First-principles data

- the gas-phase dissociative ionization e⁻ + MoClBr → MoBr⁺ + Cl + 2 e⁻: r²SCAN-D4//ωB97X-D3(BJ) (remark: not checked against measurements) thermodynamic threshold energy at 0 K 12.18 eV
- the gas-phase dissociative electron attachment e⁻ + IrO2I → IrOI⁻ + O: B2GP-PLYP-D3(BJ)//ωB97X-D3(BJ) (remark: not checked against measurements; a ground state's spin is unsure; spin-contaminated) thermodynamic threshold energy at 0 K 3.02 eV
- gas-phase dissociative electron attachment e⁻ + GeMe3(NSi2H6) → GeMe2(NSi2H6)⁻ + CH3: ωB97M-V//ωB97X-D3(BJ) (remark: not checked against measurements) thermodynamic threshold energy at 0 K 1.47 eV
- the gas-phase dissociative ionization e⁻ + Mo(CO)(PMe3) → Mo(CO)⁺ + PMe3 + 2 e⁻: B2GP-PLYP-D3(BJ)//ωB97X-D3(BJ) (remark: not checked against measurements; spin-contaminated) thermodynamic threshold energy at 0 K 8.27 eV
- the gas-phase ion-pair formation e⁻ + AlBrI → AlBr⁺ + I⁻ + e⁻: PBE0-D3(BJ)//ωB97X-D3(BJ) (remark: not checked against measurements) thermodynamic threshold energy at 0 K 7.76 eV
- gas-phase dissociative electron attachment e⁻ + SbEt2 → SbEt + C2H5⁻: ωB97M-V//ωB97X-D3(BJ) (remark: not checked against measurements) thermodynamic threshold energy at 0 K 2.37 eV
- the gas-phase dissociative electron attachment e⁻ + SiMe(OH) → SiMe⁻ + OH: PBE0-D3(BJ)//ωB97X-D3(BJ) (remark: not checked against measurements) thermodynamic threshold energy at 0 K 4.15 eV
- gas-phase ion-pair formation e⁻ + AsH2(NEt2) → AsH2⁻ + NEt2⁺ (rearranged) + e⁻: ωB97M-V//ωB97X-D3(BJ) (remark: not checked against measurements) thermodynamic threshold energy at 0 K 6.08 eV
- gas-phase DEA reaction e⁻ + BeBr → Be + Br⁻: B2GP-PLYP-D3(BJ)//ωB97X-D3(BJ) (remark: not checked against measurements) thermodynamic threshold energy at 0 K 0.01 eV
- gas-phase ion-pair formation e⁻ + InMe2Br → InMeBr⁺ + CH3⁻ + e⁻: B2GP-PLYP-D3(BJ)//ωB97X-D3(BJ) (remark: not checked against measurements) thermodynamic threshold energy at 0 K 9.42 eV
- reaction ZnBr₂(g) + e⁻ → ZnBr⁻(g) + Br(g): r²SCAN-D4//ωB97X-D3(BJ) (remark: not checked against measurements) thermodynamic threshold energy at 0 K 1.71 eV
- gas-phase dissociative electron attachment e⁻ + SnCl2(NMe2)2 → SnCl2(NMe2)⁻ + NMe2: ωB97M-V//ωB97X-D3(BJ) (remark: not checked against measurements) thermodynamic threshold energy at 0 K -0.99 eV
- gas-phase ion-pair dissociation e⁻ + SnH₂(CO) → SnH(CO)⁺ + H⁻ + e⁻: B2GP-PLYP-D3(BJ)//ωB97X-D3(BJ) (remark: not checked against measurements) thermodynamic threshold energy at 0 K 8.98 eV
- gas-phase dissociative ionization e⁻ + SiHMe2 → SiHMe + CH3⁺ + 2 e⁻: ωB97M-V//ωB97X-D3(BJ) (remark: not checked against measurements) thermodynamic threshold energy at 0 K 12.37 eV
- the gas-phase dissociative ionization e⁻ + SbH2(NCO) → SbH(NCO)⁺ + H + 2 e⁻: ωB97M-V//ωB97X-D3(BJ) (remark: not checked against measurements) thermodynamic threshold energy at 0 K 10.95 eV
- electron-induced heterolytic dissociation Mo(C₂H₄)(CO)₃ → Mo(CO)₃⁻ + C₂H₄⁺ in the gas phase: ωB97M-V//ωB97X-D3(BJ) (remark: not checked against measurements) thermodynamic threshold energy at 0 K 10.40 eV